First-principles data

nickel molybdenum aluminum boride (NiMo<sub>3</sub>Al<sub>2</sub>B<sub>4</sub>) (space group Cm, #8) / vdW-DF (remark: doubtful: it includes the strain energy of another functional's geometry) / energy of mixing from Ni2AlB2 and Mo2AlB2 in the Cmmm structure: 51.98 meV/atom
nickel molybdenum aluminum boride (NiMoAlB<sub>2</sub>) (space group C2/m, #12) / r2SCAN meta-GGA (remark: doubtful: the cell and its end members may not have kept one structure) / energy of mixing from Ni2AlB2 and Mo2AlB2 in the Cmmm structure: 152.9 meV/atom
nickel molybdenum aluminum boride (Ni<sub>3</sub>MoAl<sub>2</sub>B<sub>4</sub>) (space group Cm, #8) / vdW-DF (remark: doubtful: it includes the strain energy of another functional's geometry) / energy of mixing from Ni2AlB2 and Mo2AlB2 in the Cmmm structure: 48.86 meV/atom